We ran rev-vdW-DF2 on Ru(cyclo[C(CHCH3)CHCHCHCH]) on the Ru(10-11) surface and found that its minimum Ru-Ru bond length between adsorbate and surface is 2.36 Å, its shortest C-Ru distance (adsorbate C, surface Ru) is 2.16 Å, its d(Ru–C) in the adsorbate is 2.15 Å and its maximum C–C bond distance in the adsorbate is 1.52 Å.